crystal; symmetry; observed; functional; remark; result
GeSiTe3; P-31m, no. 162; -; r²SCAN+D4; "without scattering by electrons; metallic, and in good metals electrons carry most of the heat; the lattice part leaves out scattering by electrons, so may be too high"; "κ_ph,a (300 K, r2SCAN BTE) 2.95 W/mK; b-axis κ_l at T = 300 K obtained by solving the BTE with the r²SCAN functional 2.95 W/mK; c-axis lattice thermal conductivity at 300 K from the Boltzmann transport equation with r2SCAN 0.89 W/mK; isotopically pure average lattice thermal conductivity at 300 K (r2SCAN, BTE) 2.29 W/mK; largest principal value of the r2SCAN BTE lattice thermal conductivity tensor at 300 K 2.95 W/mK"
WZ indium monophosphide; -; "InP (cubic, F-43m): thermal conductivity = 68 W/(m K) (300 K); InP (zincblende, F-43m): thermal conductivity = 70 W/(m K) (298 K)"; r²SCAN+rVV10; -; "κ_ph,a (300 K, r2SCAN BTE) 58.58 W/mK; b-axis κ_l at T = 300 K obtained by solving the BTE with the r²SCAN functional 58.58 W/mK; c-axis lattice thermal conductivity at 300 K from the Boltzmann transport equation with r2SCAN 60.48 W/mK; phonon MFP at 50% of cumulative κ_L at 300 K from the Boltzmann transport equation with r2SCAN 573.0 nm; isotopically pure average lattice thermal conductivity at 300 K (r2SCAN, BTE) 59.60 W/mK; four-phonon contribution to the total scattering rate of heat-carrying phonons at 300 K (BTE, r2SCAN) 32.2 %"
Al5As3Se3; Pmm2, no. 25; -; r²SCAN+rVV10; -; "κ_ph,a (300 K, r2SCAN BTE) 23.86 W/mK; b-axis κ_l at T = 300 K obtained by solving the BTE with the r²SCAN functional 9.78 W/mK; c-axis lattice thermal conductivity at 300 K from the Boltzmann transport equation with r2SCAN 13.16 W/mK; phonon MFP at 50% of cumulative κ_L at 300 K from the Boltzmann transport equation with r2SCAN 90.6 nm; isotopically pure average lattice thermal conductivity at 300 K (r2SCAN, BTE) 16.52 W/mK; four-phonon contribution to the total scattering rate of heat-carrying phonons at 300 K (BTE, r2SCAN) 13.2 %"
HT-clinoenstatite magnesium metasilicate; -; MgSiO3 (enstatite, Pbca): thermal conductivity = 4.47 W/(m K) (293 K); r2SCAN meta-GGA; -; "κ_ph,a (300 K, r2SCAN BTE) 6.87 W/mK; b-axis κ_l at T = 300 K obtained by solving the BTE with the r²SCAN functional 6.16 W/mK; c-axis lattice thermal conductivity at 300 K from the Boltzmann transport equation with r2SCAN 11.79 W/mK; phonon MFP at 50% of cumulative κ_L at 300 K from the Boltzmann transport equation with r2SCAN 33.2 nm; isotopically pure average lattice thermal conductivity at 300 K (r2SCAN, BTE) 8.43 W/mK; four-phonon contribution to the total scattering rate of heat-carrying phonons at 300 K (BTE, r2SCAN) 7.5 %"
CuMg2GaS4; I-42m, no. 121; -; r2SCAN meta-GGA; -; "κ_ph,a (300 K, r2SCAN BTE) 6.79 W/mK; b-axis κ_l at T = 300 K obtained by solving the BTE with the r²SCAN functional 6.79 W/mK; c-axis lattice thermal conductivity at 300 K from the Boltzmann transport equation with r2SCAN 5.86 W/mK; phonon MFP at 50% of cumulative κ_L at 300 K from the Boltzmann transport equation with r2SCAN 105.3 nm; isotopically pure average lattice thermal conductivity at 300 K (r2SCAN, BTE) 6.55 W/mK; four-phonon contribution to the total scattering rate of heat-carrying phonons at 300 K (BTE, r2SCAN) 13.5 %"
GaAlAsP; R3m, no. 160; -; r2SCAN meta-GGA; -; "κ_ph,a (300 K, r2SCAN BTE) 51.76 W/mK; b-axis κ_l at T = 300 K obtained by solving the BTE with the r²SCAN functional 51.76 W/mK; c-axis lattice thermal conductivity at 300 K from the Boltzmann transport equation with r2SCAN 45.46 W/mK; phonon MFP at 50% of cumulative κ_L at 300 K from the Boltzmann transport equation with r2SCAN 283.8 nm; isotopically pure average lattice thermal conductivity at 300 K (r2SCAN, BTE) 51.03 W/mK; four-phonon contribution to the total scattering rate of heat-carrying phonons at 300 K (BTE, r2SCAN) 8.0 %"
Sr2ZnS3; Pnma; -; r²SCAN+rVV10; -; "κ_ph,a (300 K, r2SCAN BTE) 2.01 W/mK; b-axis κ_l at T = 300 K obtained by solving the BTE with the r²SCAN functional 3.58 W/mK; c-axis lattice thermal conductivity at 300 K from the Boltzmann transport equation with r2SCAN 1.71 W/mK; phonon MFP at 50% of cumulative κ_L at 300 K from the Boltzmann transport equation with r2SCAN 22.5 nm; isotopically pure average lattice thermal conductivity at 300 K (r2SCAN, BTE) 2.46 W/mK; four-phonon contribution to the total scattering rate of heat-carrying phonons at 300 K (BTE, r2SCAN) 6.5 %"
chalcopyrite BeGeP2; -; -; r²SCAN+rVV10; -; "κ_ph,a (300 K, r2SCAN BTE) 65.93 W/mK; b-axis κ_l at T = 300 K obtained by solving the BTE with the r²SCAN functional 65.93 W/mK; c-axis lattice thermal conductivity at 300 K from the Boltzmann transport equation with r2SCAN 68.85 W/mK; phonon MFP at 50% of cumulative κ_L at 300 K from the Boltzmann transport equation with r2SCAN 514.0 nm; isotopically pure average lattice thermal conductivity at 300 K (r2SCAN, BTE) 80.20 W/mK; four-phonon contribution to the total scattering rate of heat-carrying phonons at 300 K (BTE, r2SCAN) 5.4 %"